Computed values

formula; space group; system; functional; result; measured
LaAl7N8 (lanthanum aluminum nitride); P4/mmm, #123; -; vdW-DF-C09; DOS within ~0.4 eV of EF 0.077 states/eV per atom; -
V2H (vanadium hydride); C222, #21; -2.4% biaxial strain in the (100) plane; LDA; computed electronic band gap 0.00 eV; unstrained VH0.5 (alloy): band gap = 0 eV (a metal, no gap)